Calculated properties

formula & symmetry & functional & formation enthalpy [eV atom⁻¹] & experimental value \\
\hline
monoclinic TlCa₂W₂ReO₁₂ & C2/c, monoclinic & DFT (r2SCAN) & -2.4 & - \\
monoclinic lead bismuth titanium oxide (Pb₃₅Bi₂Ti₁₁O₇₂) & Pm, monoclinic & r2SCAN+rVV10 & -1.7 & - \\
trigonal Ge(SeO₄)₂ & P3̄, trigonal & r2SCAN+rVV10 & -0.9 & - \\
triclinic Zn₁₆Sn₈Si₈P₃₁H & P1, triclinic & DFT (r2SCAN) & -0.3 & - \\
Ce3O & P4/nmm & DFT (r2SCAN) & -1.5 & - \\
cubic niobium cobalt beryllium boride (Nb₃Co₄Be₇B) & Fm3̄m, cubic & DFT (r2SCAN) & -0.3 & - \\
BeSiP2 & I-42d & hybrid DFT (HSE06) & -0.5 & - \\
orthorhombic CsBO₂ & Pnma, orthorhombic & r2SCAN+rVV10 & -2.4 & CsBO2 (R-3c): formation enthalpy -966 kJ/mol, or -2.5 eV/atom (single crystal, effusion mass spectrometry) \\
tetragonal potassium lanthanum telluride (KLaTe₂) & I4/mcm, tetragonal & r2SCAN+rVV10 & -1.5 & - \\
RaSi2S5 & Fd-3m & DFT (r2SCAN) & -1.3 & - \\
hexagonal barium palladium platinum silicide (Ba₄PdPt₃Si₄) & P6̄m2, hexagonal & DFT (r2SCAN) & -0.8 & - \\
triclinic calcium titanium oxide (Ca₂Ti₅O₉) & P1, triclinic & r2SCAN+U & -3.2 & - \\
Pd4GeP & Pnma & DFT (r2SCAN) & -0.5 & - \\
Cs2Sc5S6 & R-3m & r2SCAN+rVV10 & -1.9 & - \\
monoclinic manganese iridium boride (Mn₅Ir₄B₂₄) & P2/m, monoclinic & DFT (r2SCAN) & -0.2 & - \\
orthorhombic zirconium ruthenium telluride (ZrRuTe₂) & Pmna, orthorhombic & DFT (r2SCAN) & -0.6 & - \\